Simulation summary

We ran r²SCAN+rVV10 with HSE06 band edges on Pnma PtSi(101) on P212121 Ag2SiO3(010) (remark: this method failed a lab check: a barrier's change between two metals on one substrate) and found that its Schottky barrier to the conduction band is 0.53 eV and its Schottky barrier to the valence band is 1.49 eV.

We ran r²SCAN+rVV10 with HSE06 band edges on V(110) deposited on MgAl2O4(001) and found that its Schottky barrier to the conduction band is 2.18 eV.

When monolayer PtSe2 on NiSi2(110) is calculated with r²SCAN+rVV10 with HSE06 band edges (remark: this method failed a lab check: a barrier's change between two contacts, against spectra), the Schottky barrier to the conduction band is 0.792 eV and the Schottky barrier to the valence band is 0.949 eV.

We ran r²SCAN+rVV10 with HSE06 band edges on Im-3m W(110) on Ia-3 Pr2O3(110) (remark: this method failed a lab check: a barrier's change between two metals on one substrate; 4f levels left out) and found that its Schottky barrier to the conduction band is 1.30 eV and its Schottky barrier to the valence band is 3.74 eV.

When body-centered cubic Mo(110) on a chalcopyrite CuInTe2(110) substrate is calculated with r²SCAN+rVV10 with HSE06 band edges (remark: this method failed a lab check: a barrier's change between two metals on one substrate), the Schottky barrier to the conduction band is -0.02 eV and the Schottky barrier to the valence band is 0.85 eV.

We ran r²SCAN+rVV10 with HSE06 band edges on hexagonal Tc(0001) on a SnSe(100) (Pnma) substrate (remark: this method failed a lab check: a barrier's change between two metals on one substrate) and found that its Schottky barrier to the conduction band is 0.70 eV and its Schottky barrier to the valence band is 0.28 eV.

When Fe(110) deposited on Ta3N5(110) is calculated with r²SCAN+rVV10 with HSE06 band edges, the Schottky barrier to the conduction band is 0.41 eV.

We ran r²SCAN+rVV10 with HSE06 band edges on H-phase Ti2AlN(0001) on an apatite Ca5P3O12F(0001) substrate (remark: this method failed a lab check: a barrier's change between two metals on one substrate) and found that its Schottky barrier to the conduction band is 2.02 eV and its Schottky barrier to the valence band is 5.53 eV.

We ran r²SCAN+rVV10 with HSE06 band edges on Pm-3m ZrIr3(111) on P63/mmc MoTe2(0001) (remark: this method failed a lab check: a barrier's change between two metals on one substrate) and found that its Schottky barrier to the conduction band is 0.38 eV and its Schottky barrier to the valence band is 0.83 eV.

We ran r²SCAN+rVV10 with HSE06 band edges on Sn(100) deposited on 4H-structured SiC(11−20) and found that its Schottky barrier to the conduction band is 1.48 eV.

When 3C-Ag(110) on an orthorhombic Ba3P4(010) substrate is calculated with r²SCAN+rVV10 with HSE06 band edges (remark: this method failed a lab check: a barrier's change between two metals on one substrate), the Schottky barrier to the conduction band is 0.36 eV and the Schottky barrier to the valence band is 0.71 eV.

We ran r²SCAN with HSE06 band edges on Si(001) with a Zr2Si overlayer, with Ga segregation (remark: this method failed its lab check) and found that its Schottky barrier to the conduction band is 0.38 eV and its Schottky barrier to the valence band is 0.73 eV.